Calculated properties

formula & case & functional & remark & E$_{seg}$ relative to a substitutional site in bulk W (negative if bound) [eV] \\
\hline
P segregated at the Σ5 (210)[001] symmetric tilt grain boundary in bcc W & interstitial site of lowest energy, 1 impurity atom per 0.90 nm² & r2SCAN meta-GGA & this method missed its lab check; may depend strongly on the coverage & -2.22 \\